Calculated properties

DFT-r2SCAN predicts that the (111) surface of WCo2Be (Fm-3m) has a surface energy per unit area of 3.2 J/m^2.

DFT-r2SCAN gives a (211)-oriented surface of nickel digermanide (Fm-3m, No. 225) (spin polarization neglected) a surface energy per unit area of 1.0 J/m^2.

r²SCAN+U predicts that a (001)-oriented surface of V3GaFe2O12 (P-1, No. 2) has a surface energy per unit area of 0.6 J/m^2.

DFT-r2SCAN predicts that a (10-17)-oriented surface of ThAcB4C2 (R-3m, No. 166) has a surface energy per unit area of 1.5 J/m^2.

DFT-r2SCAN gives the (010) surface of Sc3Zr2Ni5Sn5 (Imm2) (no spin) a surface energy per unit area of 1.5 J/m^2.

DFT-r2SCAN predicts that a (10-10)-oriented surface of TaAl2CuN4 (P-3m1, No. 164) has a surface energy per unit area of 2.0 J/m^2.

r²SCAN+rVV10 gives a (011)-oriented surface of Cu10Ag13Te3I21 (Pmm2, No. 25) (remark: perhaps lowered by a distortion) a surface energy per unit area of 0.2 J/m^2.

DFT-r2SCAN predicts that a (061)-oriented surface of RuYSi2 (Cmcm, No. 63) has a surface energy per unit area of 1.5 J/m^2.